Cu2O [Pn-3m], interstitial Ar; r2SCAN; nearest-neighbour Ar–Cu distance, charge state 0: 2.48 angstrom